Computed values

Q: What does r2SCAN with HSE06 band edges give for the Va_K defect in F1 Hf1 K1 S2 (No. 11) (remark: further charges may be stable)?
A: The PL FWHM (300 K, electron capture, initial charge 0) is 0.55 eV.